Calculated properties

Q: What does LAK on r²SCAN geometries give for a Zn atom (bonded to 4 O; 3.00 Å from the defect) at interstitial H (charge -1; as H on metal; nearest metals Zn at 1.6 Å, Zn at 2.0 Å, Zn at 2.7 Å, Zn at 2.9 Å and Zn at 3.0 Å) in amorphous oxide of Ga and Zn in the atomic ratio 1:2 (remark: such values missed their lab check; a learned potential made the glass; usually not the lowest form at this charge; includes a lasting rearrangement of the glass)?
A: The quadrupole coupling C_Q of ⁶⁷Zn is 39.2 MHz.

Q: What does HSE06 on r²SCAN geometries give for a Zn atom (bonded to 4 O at 1.93 to 2.03 Å) (the higher in coupling of 2 such) in amorphous oxide of Ga and Zn in the atomic ratio 1:1 (non-defective cell, melt-quench realization 4) (remark: such values missed their lab check; a learned potential made the glass)?
A: The quadrupole coupling C_Q of ⁶⁷Zn is 16.6 MHz.

Task: estimate the r2SCAN result for a Zn atom (bonded to 4 O at 1.98 to 2.02 Å) in amorphous oxide of In and Zn in the atomic ratio 1:2 (non-defective cell, melt-quench realization 3) (remark: such values missed their lab check; a learned potential made the glass).
Answer: quadrupole coupling C_Q of ⁶⁷Zn 42.6 MHz and field-gradient asymmetry η 0.08

Task: estimate the LAK on r²SCAN geometries result for a Zn atom (bonded to 4 O; 2.68 Å from the defect) at an O vacancy holding two H (charge 0; as two H on metals; the missing O was bonded to 4 Zn; nearest metals Zn at 1.9 Å, Zn at 1.9 Å, Zn at 2.3 Å, Zn at 2.4 Å and Zn at 3.1 Å) in amorphous oxide of In and Zn in the atomic ratio 1:5 (remark: such values missed their lab check; a learned potential made the glass).
Answer: quadrupole coupling C_Q of ⁶⁷Zn 27.2 MHz

Task: estimate the HSE06 on r²SCAN geometries result for a Zn atom (bonded to 4 O at 1.96 to 2.01 Å) (the higher in coupling of 2 such) in amorphous Ga-Zn oxide (Ga:Zn = 1:5) (defect-free, quenched sample 7) (remark: such values missed their lab check; a learned potential made the glass).
Answer: quadrupole coupling C_Q of ⁶⁷Zn 19.4 MHz

Task: estimate the HSE06 on r²SCAN geometries result for a Zn atom (with a share of the trapped electrons; neighbours O at 1.92 and 2.06 Å; nearest metal Zn at 2.54 Å; 2.66 Å from the defect) at an O vacancy holding one H (charge -1; as H on metal; the missing O was bonded to 1 In and 3 Zn; nearest metals Zn at 2.2 Å, Zn at 2.2 Å, Zn at 2.2 Å, In at 2.3 Å and Zn at 2.7 Å) in amorphous oxide of In and Zn in the atomic ratio 1:1 (remark: such values missed their lab check; a learned potential made the glass; it may ionize in a larger cell; metals trap two of the electrons, and in HSE06 such forms are almost never as stable as charge +1).
Answer: quadrupole coupling C_Q of ⁶⁷Zn 43.2 MHz and field-gradient asymmetry η 0.47